According to r2SCAN meta-GGA, Li<sub>2</sub>O<sub>4</sub>RbV (No. 121) has a total (electronic + ionic) dielectric constant of 10.9.